DFT results

Formula  Method  Remark  Reaction energy relative to isolated adsorbed species, without coadsorbate interactions [eV]
loss of one F atom from adsorbed MoOF₃ to the Mo(111) surface, leaving MoOF₂* and F*  rev-vdW-DF2  this method puts whole depositions too far uphill  -0.53